hcp Ni (P63/mmc), (11-20) surface, 4.9 Å film by GGA-PBEsol → magnetic moment 0.71 μB per atom
rock-salt TiN (Fm-3m, no. 225), Si on the Ti site, 1 of 27 replaced by HSE → density of states within about 0.4 eV of the Fermi level 0.306 states/eV per atom